{"compound": "CrVO4-type O4PV", "space_group": "Cmcm, #63", "system": "alternating spin-up and spin-down (001) planes", "method": "r2SCAN", "net spin moment [μB per atom]": 0.00}
{"compound": "orthorhombic Be3HgS2Se2", "space_group": "Pmm2, #25", "system": "-1% (010) biaxial strain", "method": "r²SCAN+SOC", "me* [m_e]": 0.30}
{"compound": "Ag2Se", "space_group": "Cmcm", "system": "started as Cmcm", "method": "PBE", "remark": "doubtful: it relaxed to a cell whose proportions differ from the given one's by over 8%", "Voigt–Reuss–Hill shear modulus [GPa]": 7.41, "VRH-averaged elastic modulus E [GPa]": 20.07, "νH": 0.355, "polycrystalline P-wave velocity [km/s]": 2.240, "aggregate shear-wave velocity VS [km/s]": 1.062, "Debye temperature derived from elastic moduli [K]": 121.9, "experiment": "Ag2Se (P212121): Debye temperature = 141 K (298 K)"}
{"compound": "rhombohedral ordered Sc0.8Al0.2N", "space_group": "R-3m, #166", "method": "MACE-MPA-0 (machine-learned potential)", "remark": "without LO-TO splitting", "highest Γ-point phonon frequency [cm-1]": 670}